Computed values

hybrid DFT (HSE06) predicts that tetragonal Cs2ZrSCl4 in P4/mmm, #123 has a computed bandgap energy of 3.29 eV.

DFT (r2SCAN) gives CsAlO2 in Immm a theoretical density of 3.88 g/cm^3, a decomposition energy (negative if stable) of 157 meV atom⁻¹ and a cohesive energy of the solid of 5.10 eV per atom.

hybrid DFT (HSE06) gives trigonal K3ICl4 in P-3m1, #164 a computed minimum vertical gap between the valence and conduction bands of 3.11 eV.

Measurements on CaSnO3 (perovskite type, Pnma) find a density of 5.572 g/cm³ (X-ray cell volume). r2SCAN+rVV10 predicts that CaSnO3 in R-3 has a theoretical density of 5.18 g/cm^3, a decomposition energy (negative if stable) of 24 meV atom⁻¹ and a cohesive energy of the solid of 5.40 eV per atom.

linear response in PBEsol gives B2 MgAu in Pm-3m, #221 an electron-phonon coupling constant of 0.37.

DFT (r2SCAN) predicts that rhombohedral Ac2OsTe in R-3m, #166 has a formation enthalpy of -0.68 eV per atom.

DFT (r2SCAN) gives MgAl2SnAs4 in I-4 a net spin moment of 0.00 μB per atom.

DFT (r2SCAN) predicts that cubic Li2BaSrF6 in Fm-3m, #225 has an average volume per atom of 11.9 Å³ per atom.